Simulation summary

initially clean amorphous InGaZnO4 with 15.5 adsorbed H atoms per nm², removal of one surface atom as H2O(g), 1.16 nm² surface cell by HSE06//r2SCAN+rVV10 (remark: not checked against measurements; a rebuilt layer, which a real surface needn't reach; an upper bound; electrons probably enter the slab's conduction band, so it's sensitive to the cell and method; one patch of a glass that a learned potential made) -> minimum removal energy over the sites sampled, any ligands coming from the surface 1.30 eV